amorphous InGaZnO4, O atom (bonded to 2 In, 1 Ga and 1 Zn; 3.84 Å from the defect) at interstitial H (charge +1; as a hydroxyl; nearest metals Ga at 2.4 Å, Zn at 2.5 Å, In at 2.7 Å, Ga at 2.8 Å and In at 3.1 Å) by LAK on r2SCAN geometries (remark: such values missed their lab check; a learned potential made the glass) -> ¹⁷O QCC (C_Q) -3.21 MHz